First-principles data

hexagonal La2O3 (space group P-3m1), Zr on La's site, net spin 1 μB at charge 0 and 0 μB at charge -1 | HSE06 (remark: such energies were too low in their lab check) | vertical photoionization energy for electron emission from charge state -1 1.32 eV
bare Pt(111) slab, one impact of a neutral 6.8 eV Xe atom, impact at 30° to the surface normal on a slab at 0 K, incoming line at perpendicular distances of 1.73 and 1.21 Å from two uppermost Pt atoms, depth positive below the highest host atom and negative above | r²SCAN molecular dynamics (remark: one trajectory, not a mean) | r(projectile–nearest atom) at t = 1.3 fs 4.47 Å | r(projectile–nearest atom) at t = 24 fs 3.91 Å | r(projectile–nearest atom) at t = 44.4 fs 3.46 Å | r(projectile–nearest atom) at t = 65 fs 2.95 Å | r(projectile–nearest atom) at t = 86.6 fs 2.48 Å | r(projectile–nearest atom) at t = 113.4 fs 2.22 Å
monoclinic HfO$_{2}$ (space group P2$_{1}$/c, #14), hydrogen-sulfur pair ($\mathrm{H_{i}}$–$\mathrm{S_{O}}$), charge -1, at a 3-fold site of O, C1 symmetry, local vibrational mode: the highest of 3 | r2SCAN | mode kinetic energy fraction on the defect H 0.98
α-In$_{2}$Se$_{3}$ bilayer with outward-facing fourfold-coordinated sides along the AbBcA BaCcB → AbBcA CbAaC sliding path, ε$_{xx}$ = ε$_{yy}$ = -1%, atomic planes listed from the bottom, A/B/C for anions and a/b/c for cations | rev-vdW-DF2 (remark: not checked against measurements; a layer's own planes slip at some shifts, so it may keep its form only by symmetry; sensitive to the choice of valence shells) | interlayer cohesive energy 17.27 meV/Å² | τ$_{max}$ for interlayer sliding 345 MPa
CoSi2 (space group Fm-3m), free-standing 0.71 nm thick (100) film, 5 atomic layers, both faces Si-terminated, with 7.1 O atoms/nm² adsorbed in an ordered layer on the top face | r2SCAN | adsorbate height h_O measured from the film's topmost atom 1.14 Å | minimum distance between adsorbed O and its nearest Si neighbor 1.73 Å
clean (111) surface of copper, O atom (bonded to Ru) of intact adsorbed RuO4, θ = 1.14 nm⁻² | r²SCAN+rVV10 | interatomic distance between bonded O and Ru atoms 1.66 Å | vertical distance above the highest heavy atom of the adsorbate-free surface 4.2 Å
amorphous InGaZnO$_{4}$ generated with a cooling rate of 270 K/ps, O atom (bonded to 3 Ga at 1.86 to 1.91 Å), quenched structure 2, no defects | r2SCAN (remark: such values missed their lab check; a learned potential made the glass) | oxygen-17 quadrupolar coupling C_Q 5.29 MHz | asymmetry parameter of the nuclear quadrupole interaction 0.53
one Ga atom on free-standing pristine monolayer h-BN | RPBE on r²SCAN+rVV10 geometries (remark: the same calculation in r2SCAN+rVV10 missed its lab check) | −ΔE$_{ads}$ at the most stable site, relative to the free atom -0.07 eV | relative energy of the permeation transition state (reference: isolated atom) 6.85 eV
α-Al$_{2}$O$_{3}$ (space group R$\bar{3}$c, #167), hydrogen in an interstitial position ($\mathrm{H_{i}}$), charge 0, spin 1/2, about S6 symmetry, nucleus: O with 4 Al at 1.85 to 1.97 Å, 4.23 Å from the atom with the most spin, mean of 6 alike | r²SCAN on HSE06 geometries (remark: this charge is never the stable one) | oxygen-17 quadrupole coupling constant (QCC) 2.22 MHz | atomic spin population (Voronoi partitioning) 0.002 electrons
4H-SiC, manganese in an interstitial position ($\mathrm{Mn_{i}}$), 4H polytype, +1 charge state, defect concentration 1×10²⁰ cm⁻³, free-carrier scattering neglected | r²SCAN + T-matrix and Boltzmann transport (remark: this method missed its lab check on dopants that give free carriers; the defect's scattering is probably a little low) | phonon thermal conductivity normal to the c-axis at 300 K 229 W/(m·K) | phonon thermal conductivity parallel to the c-axis at T = 300 K 197 W/(m·K)
adsorbate-free Ru(0001), reaction AlMe2* → AlMe* + Me* (further dissociation; following AlMe3 → AlMe2* + Me*; the grafted Al is bonded to three Ru of the surface), lateral cell area of 1.01 nm² | r²SCAN+rVV10 (remark: not checked against measurements; a higher saddle may lie on the way; a ligand had already left the adsorbed group, unlike in the equation; the starting fragment isn't quite the equation's; the surface rearranged as it relaxed) | energy barrier 0.91 eV
aqueous [RuOF$_{4}$(OH)]⁻ ion, S = 0 state in an octahedral environment | B3LYP-D4/C-PCM with 12 explicit outer waters (remark: a closed shell was kept, though an open one is lower) | mean distance from ruthenium to the coordinated fluorine atoms 1.954 Å | average Ru–O distance to the oxo ligands 1.631 Å | d$_{avg}$(Ru–OH) 1.845 Å | n$_{HB}$ donated to outer-shell waters 1 | count of accepted hydrogen bonds from outer-sphere water 3